Computed values

Formula, Symmetry, Case, Method, Remark, "d_min(Ca–F), q = +1 [Å]", off-center displacement of Ca (charge state +1) [Å], "d_min(Ca–F), q = 0 [Å]", off-center displacement of Ca (charge state 0) [Å]
rutile MgF2, P42/mnm, Ca on Mg's site, DD-RSH-CAM, this charge state isn't settled, 2.11, 0.32, 2.17, 0.00